{"formula": "tetragonal AlBr₄Te₂", "sg": "I4/mmm", "xc": "HSE06", "computed band gap [eV]": 1.34}